Computed values

Formula & System & Method & Remark & Quadrupole coupling C_Q of ⁶⁷Zn [MHz] \\
\hline
glassy InGaZnO4 & Zn atom (bonded to 4 O at 1.93 to 2.05 Å), defect-free, quenched sample 7 & r2SCAN with semicore states & such values missed their lab check; a learned potential made the glass & 30.0 \\